First-principles data

RPBE//r²SCAN+rVV10 predicts that the reaction O-H* + Hf(MeCp)2Me(OMe) → O-Hf(MeCp)2Me* + MeOH (first ligand exchange) on alpha-cristobalite SiO2 (101) surface, single silanol coverage 4.9 /nm² (1.63 nm² supercell) (remark: not checked against measurements) has an adsorption energy before reaction (negative if bound) of 0.30 eV, a reaction energy with both reactants and products at infinite separation of 0.12 eV, an E(separated products, best site found) − E(separated reactants) of 0.15 eV, an energy change from separated reactants to products still adsorbed on the surface of 0.07 eV and an energy required to desorb the gaseous product of 0.06 eV.

rev-vdW-DF2//r²SCAN+rVV10 predicts that the reaction H2(g) + Cl* → H* + HCl(g) (exchange with a surface group; the two bonds swap partners) at a surface Ge atom on Cl-covered Ge(110) (1.36 nm² cell) (remark: not checked against measurements; includes the strain of a crowded layer) has an adsorption energy before reaction (negative if bound) of -0.15 eV, a reaction energy with both reactants and products at infinite separation of 0.11 eV, an energy change from separated reactants to products still adsorbed on the surface of -0.06 eV and an energy required to desorb the gaseous product of 0.17 eV.

ωB97M-V//r²SCAN+rVV10 predicts that the reaction BCl3(g) + H* → BCl2* + HCl(g) (exchange with a surface group; the two bonds swap partners) at a surface Si atom on H-terminated Si(001)-(2×1) (2.36 nm² supercell) (remark: not checked against measurements) has an adsorption energy before reaction (negative if bound) of -0.32 eV, a reaction energy with both reactants and products at infinite separation of 0.55 eV, an energy change from separated reactants to products still adsorbed on the surface of 0.35 eV and an energy required to desorb the gaseous product of 0.20 eV.

ωB97M-V//r²SCAN+rVV10 with a CCSD(T) cluster correction gives the reaction Si-H* + GaMe3 → Si-GaMe2* + CH4 (ligand exchange on a hydrogen-ended surface) on H/Si0.5Ge0.5(100)-(2×1) with 1 H on every dimer atom (1.22 nm² supercell) (remark: not checked against measurements; one random arrangement of the alloy) an adsorption energy before reaction (negative if bound) of -0.55 eV, a reaction energy with both reactants and products at infinite separation of -0.93 eV, an energy change from separated reactants to products still adsorbed on the surface of -1.13 eV and an energy required to desorb the gaseous product of 0.20 eV.